PdNiF2 [R-3m], (11-20) surface, 5.7 Å film by r²SCAN (remark: doubtful: it includes the strain energy of another functional's geometry) => surface energy 0.73 J/m2
NaLiPdZnO4 [P2/m] by MACE-MPA-0 (machine-learned potential) (remark: doubtful: the cell and its end members may not have kept one structure) => energy of mixing from Na2PdZnO4 and Li2PdZnO4 in the P2/m structure 38.25 meV/atom
TiCoAl4 [Amm2], neutral aluminum-on-cobalt antisite defect, periodic cell with 36 atoms by v2-sregTM => density of states within about 0.4 eV of the Fermi level 0.525 states/eV per atom
ordered PbSe0.5Te0.5 [P4/nmm], (100) facet, 8.9-Å-thick slab by HSE => mean distance to the nearest neighbour 2.952 Å, distance between the film's outermost nuclei 7.314 Å, shortest distance between two atoms 2.870 Å
BaMgGe [P213], (110) facet, 5.1-Å-thick slab by HSE => ionization potential 2.69 eV
ZnHgPb8Se8Te2 [Amm2] by rMS-RPBEl (remark: doubtful: it includes the strain energy of another functional's geometry) => formation energy -0.34 eV/atom
ordered Ta0.75Nb0.25Co2 [P-4m2], neutral tantalum monovacancy (next to 12 Co, 2 Nb and 2 Ta), periodic cell with 24 atoms by r²SCAN+rVV10 => density of states within about 0.4 eV of the Fermi level 1.073 states/eV per atom, spin polarisation near the Fermi level -12.81 %, net spin moment of the cell 23.69 μB, largest spin moment on one atom 1.609 μB
Pt4Ag5 [I4/mmm], neutral platinum-on-silver antisite defect (next to 6 Ag and 6 Pt), 27-atom supercell, Ag-rich conditions by r²SCAN+SOC (remark: doubtful: it includes the strain energy of another functional's geometry) => formation energy 0.05 eV
W6CoNi3Al6 [P-6] by SOGGA (remark: doubtful: it includes the strain energy of another functional's geometry) => energy of mixing from W3Co2Al3 and W3Ni2Al3 in the P-62m structure 2.095 meV/atom
TiRhCuSn [F-43m], hafnium on the titanium site, 1 in every 8 substituted by WC (remark: doubtful: it includes the strain energy of another functional's geometry) => substitution energy -0.18 eV
Rb2CuAuIBr5 [Fmm2] by PET-OMat-S (machine-learned potential) => volume 35.0 Å³/atom
GeGa4Se7 [Pc], neutral selenium monovacancy (site 6 of 7), 48-atom host supercell, chemical potentials taken from the elemental phases by HSE (remark: doubtful: it includes the strain energy of another functional's geometry) => formation energy 2.01 eV
Mg3ZnGe2O8 [R-3m] by B3PW91 => calculated widest gap near the Fermi level 4.612 eV, calculated gap between filled and empty levels 4.612 eV
TiPtAu [P4/nmm] by GGA-PBEsol (remark: without LO-TO splitting) => highest zone-center phonon 267 cm-1
Pt3Al [Pm-3m] by MS1 => density of states within about 0.2 eV of the Fermi level 0.600 states/eV per atom, mean Fermi velocity 3.881 10⁵ m/s
SrCaGe [P31m], sodium on the strontium site, 1 in every 9 substituted by HSE => calculated gap between filled and empty levels 0.000 eV